Computed values

Ti2Hf3Nb2C7 (space group Imm2), -0.75% (001) biaxial strain; DFT-PBEsol; calculated VBM–CBM gap: 0.0 eV